orthorhombic MgSiN2, (100)-oriented surface, 5.3 Å film by DFT (PBE) => surface energy 1.69 J/m²